DFT results

r²SCAN+rVV10 gives Ga6InP7 in #160 (+1% biaxial strain parallel to (0001)) an energy relative to the unstrained cell of 2.489 meV/atom and a mean in-plane stress, positive in tension of 1.883 GPa.
r2SCAN meta-GGA gives CuPtY2 in #38 a volume of 21.9 Å³/atom.
AM05 gives LiZnNO4 in I-4 an energy of formation of -0.97 eV/atom.
RPA@r²SCAN gives VTaHf2C4 in #139 an energy of formation of -0.76 eV/atom.
DFT (PBEsol) predicts that BiLaMg2O6 in #148 has an energy of formation of -2.21 eV/atom.
MACE-MPA-0 (machine-learned potential) predicts that NbPt3 in P63/mmc (remark: without LO-TO splitting) has a top optical phonon of 169 cm-1.
r2SCAN meta-GGA gives CdZnBe2Te4 in #7 an energy of formation of -0.49 eV/atom.
HSE06 hybrid DFT predicts that ordered Sn0.4Si0.6 in #8 (in the Ge2Si3 lattice) has a density of states within about 0.2 eV of the Fermi level of 0.045 states/eV per atom.